Computed values

Formula & Space group & Case & Functional & Remark & Result \\
\hline
AuNb₂Pt & P4/mmm & - & HSEsol+SOC & doubtful & D(E) averaged from about 0.2 eV below to about 0.2 eV above EF 0.404 states/eV per atom; average electron speed at the Fermi level 5.386 10⁵ m/s \\
NbTiN & P31m & - & r2SCAN meta-GGA & - & D(E) averaged from about 0.2 eV below to about 0.2 eV above EF 0.402 states/eV per atom \\
BaCuPt & P6̄m2 & - & rSCAN & - & D(E) averaged from about 0.2 eV below to about 0.2 eV above EF 0.359 states/eV per atom; average electron speed at the Fermi level 6.505 10⁵ m/s \\
B₂Co₂La & I4/mmm & 12 GPa & SG4 & - & D(E) averaged from about 0.2 eV below to about 0.2 eV above EF 0.405 states/eV per atom; orientationally averaged unscreened plasma frequency 4.272 eV; intraband plasma frequency ωp (E ∥ ab) 3.651 eV; Drude plasma frequency for light polarized along c 5.301 eV; ⟨ρλ⟩ (orientational average) 12.45 10⁻¹⁶ Ω m²; resistivity–mean free path product in the basal plane 16.60 10⁻¹⁶ Ω m² \\
GaBNSb & Pmc21 & - & HSE06 hybrid DFT & - & D(E) averaged from about 0.2 eV below to about 0.2 eV above EF 0.176 states/eV per atom \\
GeLa₂Ni₃ & R3̄m & - & vdW-DF-cx & - & D(E) averaged from about 0.2 eV below to about 0.2 eV above EF 0.851 states/eV per atom \\
CN₃Ti₄ & Cmmm & - & vdW-DF3-opt1 & - & D(E) averaged from about 0.2 eV below to about 0.2 eV above EF 0.370 states/eV per atom \\
BaPt2Cu2 & I4/mmm & - & optPBE-vdW & - & D(E) averaged from about 0.2 eV below to about 0.2 eV above EF 0.405 states/eV per atom \\
AuBa₂Pt & Amm2 & 1.5 GPa & DFT (PBEsol) & - & D(E) averaged from about 0.2 eV below to about 0.2 eV above EF 0.545 states/eV per atom; average electron speed at the Fermi level 5.234 10⁵ m/s \\
Ga₄IrLa₂Pd & Amm2 & - & r2SCAN+SOC & - & D(E) averaged from about 0.2 eV below to about 0.2 eV above EF 0.562 states/eV per atom \\
Pb7Sn3 & C2/m & -2% biaxial strain in the (001) plane & DFT-LDA & - & D(E) averaged from about 0.2 eV below to about 0.2 eV above EF 0.488 states/eV per atom \\
Ni₂PdZn₃ & P4/mmm & fixed Rh₂PdZn₃ cell & optPBE-vdW & - & D(E) averaged from about 0.2 eV below to about 0.2 eV above EF 0.554 states/eV per atom \\
Ba₂HfP₄Rh₂Ti & C222 & - & DFT (PBEsol) & - & D(E) averaged from about 0.2 eV below to about 0.2 eV above EF 0.421 states/eV per atom \\
MgRh2PdB & P4/mmm & - & DFT (PBEsol) & - & D(E) averaged from about 0.2 eV below to about 0.2 eV above EF 0.858 states/eV per atom; Voigt–Reuss–Hill shear modulus 83.55 GPa; Young's modulus (Voigt–Reuss–Hill average) 217.7 GPa; elastic constant C11 378.0 GPa; elastic constant C12 101.1 GPa; elastic constant C13 87.99 GPa \\
FeSi2 & Fm-3m & -1% biaxial strain in the (111) plane & r2SCAN+rVV10 & - & D(E) averaged from about 0.2 eV below to about 0.2 eV above EF 0.827 states/eV per atom; average electron speed at the Fermi level 4.256 10⁵ m/s; strain energy Es 1.559 meV atom⁻¹; mean in-plane stress σ∥ (positive = tensile) -1.917 GPa \\
CuPd₃ & I4/mmm & - & r2SCAN meta-GGA & - & D(E) averaged from about 0.2 eV below to about 0.2 eV above EF 1.274 states/eV per atom; average electron speed at the Fermi level 2.566 10⁵ m/s \\